Calculated properties

At the SevenNet-0 (machine-learned potential) level, BaO<sub>6</sub>SnSrZr (space group F-43m) shows a formation enthalpy of -2.76 eV per atom.
According to GGA-PBE, KLiO<sub>6</sub>Ta<sub>2</sub> (space group R3) has a formation enthalpy of -2.65 eV per atom.